Simulation summary

TaHf7 (I4/mmm)
functional: HSE06
remark: without LO-TO splitting
highest phonon wavenumber at q = 0 (without LO–TO splitting): 140 cm-1

NaMg2InSe4 (Ama2)
functional: PET-MAD-S 1.6+D3(BJ) (machine-learned potential)
formation enthalpy: -1.20 eV atom⁻¹